Computed values

Br₄Cs₂F₂Ta(110) surface in C2/m (6.1 Å film) was studied in r2SCAN+rVV10+SOC, where its D(E) averaged from about 0.2 eV below to about 0.2 eV above E_F equals 0.566 states/eV per atom. Within PBEsol, Co₂PdNi₂ intermetallic in I4/mmm is found to have a D(E) averaged from about 0.2 eV below to about 0.2 eV above E_F of 1.056 states/eV per atom, a spin polarization near the Fermi level of -70.24 % and a largest atomic spin magnetic moment of 1.787 μ_B. The (110) surface plane of V₂NbTa₂C₅ (vanadium niobium tantalum carbide) in I4/mmm (4.3 Å film) was studied in HSE06, where its D(E) averaged from about 0.2 eV below to about 0.2 eV above E_F equals 0.307 states/eV per atom. Within HSE06, a (11-20)-oriented slab of SrNiSi₂ (strontium nickel silicide) (about 10 Å thick (on the ordered crystal's own axes), with Pd for the outermost Ni) (remark: doubtful) is found to have a D(E) averaged from about 0.2 eV below to about 0.2 eV above E_F of 0.260 states/eV per atom. Within HSE06, a (11-20) film of Mn2FeCo (about 7 Å thick, with Ni for the outermost Mn) is found to have a D(E) averaged from about 0.2 eV below to about 0.2 eV above E_F of 0.332 states/eV per atom, a spin polarization near the Fermi level of -17.70 % and a largest atomic spin magnetic moment of 4.048 μ_B. ZrTiN (zirconium titanium nitride) in Pmmn was studied in HISS, where its D(E) averaged from about 0.2 eV below to about 0.2 eV above E_F equals 0.471 states/eV per atom. The (110) surface plane of Cs₂TaBr₆ (cesium tantalum bromide) in Fm-3m (7.5 Å film) was studied in SOGGA, where its D(E) averaged from about 0.2 eV below to about 0.2 eV above E_F equals 1.289 states/eV per atom. ScZr₄Co₅ intermetallic in P4/mmm was studied in HSE06, where its D(E) averaged from about 0.2 eV below to about 0.2 eV above E_F equals 0.344 states/eV per atom, its spin polarization near the Fermi level equals 53.30 % and its largest atomic spin magnetic moment equals 1.717 μ_B. MgZrPd₂ intermetallic in P4/mmm was studied in HSE06, where its D(E) averaged from about 0.2 eV below to about 0.2 eV above E_F equals 0.550 states/eV per atom and its Fermi velocity averaged over the Fermi surface equals 5.389 10⁵ m/s. Within HISS, a (110)-oriented slab of MgTiZn₂ intermetallic (about 9 Å thick) is found to have a D(E) averaged from about 0.2 eV below to about 0.2 eV above E_F of 0.346 states/eV per atom. Within r2SCAN, the (100) surface plane of PuTe₂ (plutonium telluride) in P4/nmm (10.9 Å film) is found to have a D(E) averaged from about 0.2 eV below to about 0.2 eV above E_F of 0.592 states/eV per atom, a spin polarization near the Fermi level of 92.40 % and a largest atomic spin magnetic moment of 5.053 μ_B. Within PBEsol, the (11-20) surface plane of SrHgSn intermetallic in P6₃mc (7.4 Å film) is found to have a D(E) averaged from about 0.2 eV below to about 0.2 eV above E_F of 0.445 states/eV per atom.